DFT results

Calculations on Al11Os2W2 [P-1] with r2SCAN yield a formation energy from the elements of -0.3 eV per atom.
With HSE06 with spin-orbit coupling, we obtain for CdAgYP2 [P3m1] a calculated bandgap energy of 1.1 eV.
Calculations on CeOs4P12 [Im-3] with PBEsol, at 300 K with vibrations yield an atomic volume at room temperature with phonon contributions (PBEsol) of 15.43 Å³/atom.
With PBEsol, we obtain for GaPd2Sr [R-3m] (wavelength: 800, thickness: 10) a minimum plasma energy over polarizations of 3.25 eV, a ratio of the two largest principal plasma energies (smaller/larger) of 1, a reflectivity at 800 nm of 69 %, a localised surface plasmon Q factor (−ε1/ε2) for 800 nm light of 1.88, a lightness in CIE L*a*b* colour space of 76 and a red–green coordinate a* of -1.
With r2SCAN, we obtain for PdNa2 [I4/mmm] (non-spin-polarized) a mean atomic volume of 23 Å³/atom.
With r2SCAN, we obtain for Li2HPO4 [Pmn21] (remark: without LO-TO splitting) a highest Γ-point phonon frequency of 3492 1/cm.
Calculations on Ti2MgCaO6 [R-3] with r2SCAN yield a formation energy from the elements of -3.3 eV per atom.
Calculations on CdAgLaP2 [P3m1] with r2SCAN (remark: without LO-TO splitting) yield a highest Γ-point phonon frequency of 281 1/cm.
Calculations on Be2Zr [P6/mmm] with r²SCAN+rVV10 yield a formation energy from the elements of -0.2 eV per atom.
With r2SCAN, we obtain for ZnAu2Ag [Fm-3m] a density of 14.16 g/cc, an energy above the convex hull of competing phases of 53 meV/atom, a cohesion energy of 2.88 eV per atom and a DOS(EF) of 0.27 per eV per atom.
As measured, AgSr (orthorhombic, Pnma) has a density of 5.13 g/cm³ (X-ray diffraction). With r²SCAN+rVV10, we obtain for AgSr [Pnma] a density of 5.25 g/cc, an energy above the convex hull of competing phases of -31 meV/atom, a cohesion energy of 2.82 eV per atom and a DOS(EF) of 0.56 per eV per atom.
Calculations on Cr2PbRb2O8 [R-3m] with r2SCAN yield a r2SCAN-calculated ε_inf of 3.67.
Calculations on Ti2HfSe2S4 [Cm] with an independent-particle absorption spectrum (r²SCAN+D4, shifted to HSE06's gap) yield an electronic contribution to the relative permittivity at the independent-particle level of 12.99, a spread of the absorption onset energy E_onset between polarisations of 0.43 eV, an α(1550 nm) of 0.00 per μm and a calculated optical absorption edge minus bandgap of 0.22 eV.
With r2SCAN, we obtain for Yb2La2Sb3 [I-4] an energy above the convex hull of competing phases of 19 meV/atom and a DOS(EF) of 0.67 per eV per atom.
With r2SCAN, we obtain for AlAuLi2 [F-43m] a mean atomic volume of 15 Å³/atom.
Calculations on MgSnN2 [R-3m] with r2SCAN yield a maximum eigenvalue of the hole effective-mass tensor of 2.534 m_0 and an energy separation to the next band at the valence band maximum of 0.61 eV.